DFT results

Calculations on ordered Ta0.5Nb0.5Pt2 (Cmmm, orthorhombic) with optB88-vdW (remark: doubtful: it includes the strain energy of another functional's geometry) yield a ΔH_mix relative to TaPt2 (I4/mmm) and NbPt2 (I4/mmm) of 0.558 meV atom⁻¹.